Calculated properties

CsNiCl3 (space group P63/mmc) by r²SCAN+U+rVV10 → density 3.82 g/cm3, energy relative to competing phases -57 meV per atom
Rb2K2O(O2) (space group Cmmm) by r²SCAN+rVV10 → density 2.74 g/cm3, atomization energy per atom 2.84 eV atom⁻¹
Mn2CrO4 (space group C2/c) by r²SCAN+U → density 4.88 g/cm3, energy relative to competing phases 12 meV per atom
Li2RuOsO6 (space group R3) by r2SCAN → density 6.88 g/cm3, atomization energy per atom 4.97 eV atom⁻¹, density of states at the Fermi level 0.03 per eV per atom
KLiO (space group Cmce) by r2SCAN → density 2.36 g/cm3, energy relative to competing phases 8 meV per atom, atomization energy per atom 3.32 eV atom⁻¹
YHF₂ (space group P6₃/mmc) by rev-vdW-DF2 → density 4.14 g/cm3
BaAg₂TiS₄ (space group I4̄2m) by r2SCAN → density 4.55 g/cm3, energy relative to competing phases 9 meV per atom, atomization energy per atom 4.28 eV atom⁻¹
K₂PdCl₅ (space group P4/mmm) by HSEsol → density 2.66 g/cm3
Hf2Zr3SnSb3 (space group Cmcm) by r²SCAN+rVV10 → density 9.45 g/cm3, energy relative to competing phases 13 meV per atom, atomization energy per atom 5.49 eV atom⁻¹, density of states at the Fermi level 0.56 per eV per atom
Li₂Mn₃B₂O₇ (space group Cc) by r2SCAN → density 3.92 g/cm3, atomization energy per atom 5.46 eV atom⁻¹
ZrGeTe (space group P4/nmm) by r²SCAN+rVV10 → density 7.07 g/cm3, energy relative to competing phases -59 meV per atom, atomization energy per atom 5.10 eV atom⁻¹, density of states at the Fermi level 0.18 per eV per atom [measured: density 7.66 g/cm³ (tetragonal, X-ray density)]
KCd₂Bi₂ (space group I4/mmm) by r²SCAN+rVV10 → density 7.16 g/cm3, atomization energy per atom 1.98 eV atom⁻¹, density of states at the Fermi level 0.398 per eV per atom
B2 NdTl by PBE → density 9.69 g/cm3, energy relative to competing phases -37 meV per atom, density of states at the Fermi level 0.68 per eV per atom
Rb₂PtI₅ (space group P4/mmm) by r²SCAN+rVV10 → density 4.96 g/cm3, energy relative to competing phases 34 meV per atom, atomization energy per atom 2.83 eV atom⁻¹
RbTaN₂Br₆ (space group I4̄m2) by r²SCAN+rVV10 → density 4.39 g/cm3, atomization energy per atom 3.83 eV atom⁻¹
NpRh₂Ge₂ (space group I4/mmm) by PBE → density 10.90 g/cm3, energy relative to competing phases -37 meV per atom, atomization energy per atom 5.37 eV atom⁻¹, density of states at the Fermi level 1.07 per eV per atom